{"formula": "alpha-alumina", "sg": "R-3c, #167", "case": "silicon substitutional on aluminum neighboring a zinc substitutional on aluminum, charge 0, atom: O with 1 Si at 1.82 Å, 2 Al at 1.84 to 1.88 Å and 1 Zn at 2.25 Å, 1.8 Å from the defect", "xc": "HSE06 ΔSCF on r2SCAN geometries", "remark": "such values missed their lab check", "O 1s core-level shift relative to the perfect crystal [eV]": -0.03}
{"formula": "zinc-blende ZnS(110) at 1 ML H2S (one per top Zn), a third of it split into SH and H", "case": "O atom (in HO2; bonded to H and O; donating an H bond to S) of reacted O3 (split into HO2 (with H from the slab, on S) and HOS (with SH from the slab, on Zn)), coverage 0.82 per nm²", "xc": "r2SCAN ΔSCF on r2SCAN+rVV10 geometries", "remark": "not checked against measurements; the surface is metastable, as it has a lower form; other products may be lower; less sure, as electrons probably drifted into a level that the hole pulls down", "O 1s core-level shift relative to O bonded to 2 O in gas-phase O3 [eV]": -9.38, "final-state effect on the O 1s binding-energy shift with respect to O bonded to 2 O in gaseous O3 [eV]": -3.06}